{"formula": "ε-Fe3N", "case": "+2% biaxial strain in (11-20), no Poisson relaxation", "xc": "GGA-PBEsol", "remark": "doubtful", "energy relative to the unstrained cell [meV/atom]": 11.78}
{"formula": "monoclinic Sn2Sb2Se5", "sg": "Cm, monoclinic", "case": "uniaxial strain ∥ [100]: -1%", "xc": "SevenNet-0 (machine-learned potential)", "energy relative to the unstrained cell [meV/atom]": 0.298, "uniaxial stress, positive in tension [GPa]": -0.330}
{"formula": "MgCoO2", "sg": "Pmn21", "case": "+2% biaxial strain in the (010) plane", "xc": "PET-OMat-S (machine-learned potential)", "energy relative to the unstrained cell [meV/atom]": 4.765, "mean in-plane stress, positive in tension [GPa]": 3.078}
{"formula": "monoclinic NiCo2RuSi8", "sg": "P2/m, monoclinic", "case": "under biaxial strain of -1% in the (001) plane", "xc": "GFN1-xTB (tight binding)", "energy relative to the unstrained cell [meV/atom]": 1.273, "mean in-plane stress, positive in tension [GPa]": -1.179}
{"formula": "CuInAsCl", "sg": "I212121", "case": "+1% biaxial strain in the (100) plane", "xc": "PET-OMat-S (machine-learned potential)", "energy relative to the unstrained cell [meV/atom]": 0.577, "mean in-plane stress, positive in tension [GPa]": 0.359}
{"formula": "monoclinic Sn2GeSiO8", "sg": "P2/m, monoclinic", "case": "under biaxial strain of +3% in the (001) plane", "xc": "revPBE+D3(BJ)", "energy relative to the unstrained cell [meV/atom]": 16.87, "mean in-plane stress, positive in tension [GPa]": 8.607}
{"formula": "rhombohedral Al3Ga2PSb4", "sg": "R3m, rhombohedral", "case": "under biaxial strain of -1% in the (0001) plane", "xc": "PET-OMat-S (machine-learned potential)", "energy relative to the unstrained cell [meV/atom]": 2.127, "mean in-plane stress, positive in tension [GPa]": -1.211}
{"formula": "tetragonal Cs2ClBr", "sg": "P4/mmm, tetragonal", "case": "+3% biaxial strain in (001), no Poisson relaxation", "xc": "MACE-MPA-0 (machine-learned potential)", "energy relative to the unstrained cell [meV/atom]": 7.513, "mean in-plane stress, positive in tension [GPa]": 0.942}